Compound; Symmetry; System; Method; Density of states N(E) averaged over approximately EF ± 0.4 eV [states/eV per atom]
Ta₃Mo; Immm; neutral Ta vacancy defect (site 2 of 2), 36-atom cell; DFT (PBEsol); 0.962
InAlNSb; P3m1; neutral N vacancy defect, 36-atom cell; DFT (PBEsol); 0.238
Hf₂Zr₂Ti₃N₇; R3m; -; SG4; 0.356
Ti₅P₃; P6₃/mcm; -; r2SCAN-L; 0.847